At the r2SCAN+U level, orthorhombic Ca2CrO4 (Pna2_1) (remark: the magnetic order is undecided) shows a largest local moment of 1.55 μB, a magnetisation μ_0M of 0.00 T and an energy change from FM to the most stable non-FM ordering of -2 meV per magnetic atom.